First-principles data

GeSi5Ti3 (space group C2, no. 5) by vdW-DF-cx (remark: doubtful: it includes the strain energy of another functional's geometry) => formation energy -0.59 eV/atom
O6Pb3Sn (space group R-3, no. 148) by DFT-r2SCAN => formation energy -1.30 eV/atom
CrMoNb (space group Imma, no. 74) by rSCAN (remark: doubtful: it includes the strain energy of another functional's geometry) => formation energy 0.16 eV/atom
Ag4HgGe2S7 (space group Cc) by PET-OMat-S (machine-learned potential) => formation energy -0.23 eV/atom
In2AuCoSb2 (space group R-3m) by TM (remark: doubtful: it includes the strain energy of another functional's geometry) => formation energy -0.05 eV/atom
KZrSe2F (space group P21/m) by DFT-PBEsol => formation energy -1.99 eV/atom
ScNiSn (space group F-43m) by DFT-PBEsol => formation energy -0.66 eV/atom
AgScTe2 (space group P-421m, no. 113) by r²SCAN+SOC (remark: doubtful: it includes the strain energy of another functional's geometry) => formation energy -0.92 eV/atom
TaMo2 (space group P4/mmm) by DFT-PBEsol => formation energy -0.15 eV/atom
Cs4S3Se2Te (space group P1, no. 1) by DFT-PBEsol => formation energy -0.82 eV/atom
BiPd4Pt (space group C2/m, no. 12) by MS0 (remark: doubtful: it includes the strain energy of another functional's geometry) => formation energy -0.14 eV/atom
BiLaPt (space group P63mc, no. 186) by DFT-PBEsol => formation energy -0.95 eV/atom
BaPb4Se5 (space group Immm, no. 71) by DFT-HSE06 => formation energy -0.93 eV/atom
MoPt5 (space group P-62m, no. 189) by BEEF-vdW (remark: doubtful: it includes the strain energy of another functional's geometry) => formation energy -0.14 eV/atom
La3N6Ti2 (space group I4/mmm, no. 139) by DFT-HSE06 (remark: doubtful: it includes the strain energy of another functional's geometry) => formation energy -1.47 eV/atom
CdHg2Te5Zn2 (space group I-4m2, no. 119) by DFT-r2SCAN => formation energy -0.41 eV/atom
Cu2P2Th (space group P-3m1, no. 164) by DFT-HSE06 => formation energy -0.91 eV/atom
CdS2Zn (space group Pna21, no. 33) by DFT-PBEsol => formation energy -0.73 eV/atom
AlGaInSb3 (space group Amm2, no. 38) by TM (remark: doubtful: it includes the strain energy of another functional's geometry) => formation energy 0.02 eV/atom
As2Pd4Sb2Zr3 (space group I-42m, no. 121) by DFT-r2SCAN => formation energy -0.81 eV/atom
C2TiV2 (space group R-3m, no. 166) by DFT-r2SCAN => formation energy -0.79 eV/atom
BrCl4ITeTl2 (space group I4, no. 79) by DFT-r2SCAN => formation energy -0.88 eV/atom
In5ScZr4 (space group P4/mmm, no. 123) by DFT (LDA) (remark: doubtful: it includes the strain energy of another functional's geometry) => formation energy -0.43 eV/atom
AgCu9 (space group P4/m, no. 83) by DFT-HSE06 (remark: doubtful: it includes the strain energy of another functional's geometry) => formation energy 0.04 eV/atom